{"formula": "gaseous Nb(NtBu)Cl2", "case": "name: (tert-butylimido)dichloroniobium", "xc": "ωB97X-D3(BJ)", "net Hirshfeld charge on the Nb atom [e]": 0.67, "Hirshfeld (stockholder) charge of the t-BuN moiety [e]": -0.18, "Hirshfeld charge per Cl atom [e]": -0.25, "Hirshfeld atomic spin population of niobium": 0.99, "Hirshfeld spin population of the tert-butylimido group": -0.02, "Hirshfeld spin population on each Cl atom": 0.01}